Simulation summary

According to DFT (r2SCAN), Hf2ZrTi3N6 [C2/m] has a shortest N nearest-neighbour distance of 2.147 Å and a maximum distance from N to its first-shell neighbors of 2.256 Å.